* bare α-Al<sub>2</sub>O<sub>3</sub> (0001) substrate, surface Al atom (bonded to 3 O, and to F of the adsorbate; 0.3 Å above the adsorbate-free surface's top heavy atom) beside reacted CF3COOH (split into C2F3O2 (on Al) and H (on O)), surface coverage 0.73 nm⁻²: PBEsol ΔSCF on r²SCAN+rVV10 geometries (remark: its lab check passed, but had no case like this; other products may be lower) aluminum 2p3/2 core-electron binding energy shift (ΔCEBE) from the same level in the substrate 0.49 eV
* pristine NiAl(110), surface Al atom (bonded to 6 Ni and Al, and to N of the adsorbate; 0.3 Å above the adsorbate-free surface's top heavy atom; one of 2 alike) beside intact adsorbed Sn(NMe2)4, surface coverage 1.08 nm⁻²: PBEsol ΔSCF on r²SCAN+rVV10 geometries (remark: its lab check passed, but had no case like this; partly dissociated, with a bond stretched by over 18%) aluminum 2p3/2 core-electron binding energy shift (ΔCEBE) from the same level in the substrate 0.21 eV
* pristine RuAl(110), surface Al atom (bonded to 6 Ru and 3 Al, and to O of the adsorbate; level with the adsorbate-free surface's top heavy atom) beside intact adsorbed OH, surface coverage 1.00 nm⁻²: RPBE ΔSCF on r²SCAN+rVV10 geometries (remark: its lab check passed, but had no case like this) aluminum 2p3/2 core-electron binding energy shift (ΔCEBE) from the same level in the substrate 0.68 eV